* an adatom of Mn on free-standing monolayer 2H-WS2: hybrid DFT (HSE06) (remark: such sites, shapes and spins missed their lab check) elevation of the manganese atom above the sheet's outer plane of atoms with charge +1 1.89 Å, Bader (QTAIM) charge of the Mn atom, q = +1 0.85 e, net spin magnetic moment (q = 0) 5 μ_B, d_min(Mn–S) in charge state 0 3.09 Å, elevation of the manganese atom above the sheet's outer plane of atoms with charge 0 2.51 Å, Bader (QTAIM) charge of the Mn atom, q = 0 0.34 e